Simulation summary

Formula	Space group	Case	Theory	Theoretical energy gap [eV]	measured
TaTiPd2Si4	Pm	at 10 GPa	PBE	0.0	-
Pb₂ZrSnO₆	Amm2, No. 38	-	AM05	2.1	-
InGa₃O₆	Cm, No. 8	-	HSE06@PBE	2.9	(In0.25Ga0.75)2O3 (alloy): band gap = 4.55 eV (film)
Mg₄TiSiO₈	F4̄3m, No. 216	-	PBE0+D3(BJ)-ATM	7.3	-
SrPb₂Zr₂Nb₂O₁₂	R3̄m, No. 166	-	HSE06@PBE	4.1	-
MgCdZn2O4	P1	P1 order with 60% unlike pairs	HSE06@PBE	2.4	-
Ba2LaNbO6	Fm-3m	-	GW (G0W0@PBE)	4.3	-
TiAlO3	R3c	-	HSE06	0.0	-
Hf₂Zr₂NbN₅	R3m, No. 160	-	rev-vdW-DF2	0.0	-
Ru₂Pt	P3̄m1, No. 164	at the lattice parameters of Ru₂Co	LAK	0.0	-
W₂MoO₉	P3̄m1, No. 164	(0001)-plane biaxial strain: +1.2%	PBE	0.3	-
Ge3SiO8	P2/m	-	PBEsol	2.2	-
HfZrSi₂O₈	C222, No. 21	at the lattice parameters of HfZrTi₂O₈	PBE	3.5	-
Ba₂ZrPbO₆	P4/mmm, No. 123	-	PBEsol	0.6	-
Ba2SnTiO6	Fm-3m	-	PBEsol0	4.8	-
In₂Al₂SbPAs₂	P1, No. 1	P1 configuration, 67% heteroatomic pairs	PBE	0.4	-
AgCu₄As₃S₄	Pm, No. 6	under 8 GPa pressure	r2SCAN	0.0	-
ScTaGe₄	F222, No. 22	[100] axis strained uniaxially by +1.6%	PBEsol	0.0	-
3R-MoS2	R3m	+1.2% uniaxial strain along [11-20]	HSE06@PBE	1.2	-
cubic perovskite calcium zirconium oxide	-	relaxed from Cmmm	vdW-DF-cx	3.2	-
La₂Cu₂In	P4/mbm, No. 127	-	PBE+D3	0.0	-
BaMnSb2	I4/mmm	at 1 GPa	PBE+U	0.0	-
CoCuAl₃	I4mm, No. 107	(001)-plane biaxial strain: -2%	PBE	0.0	-
2H-WTe2	P63/mmc	+1.5% uniaxial strain along [1-100], other dimensions held	LDA (VWN)	0.8	WTe2 (1T', 6-layer polytype): band gap = 0.06 eV (quantum spin Hall monolayer on bilayer graphene/6H-SiC, ARPES)